Crystal & Space group & Case & Functional & Result \\
\hline
LaPtPdIn & R3m & (11-20)-oriented surface, thickness t = 6.9 Å & r2SCAN & vacuum work function 3.49 eV \\
MgTi2Ga2 & P4/mbm & - & PBEsol & heat of formation -0.35 eV/atom \\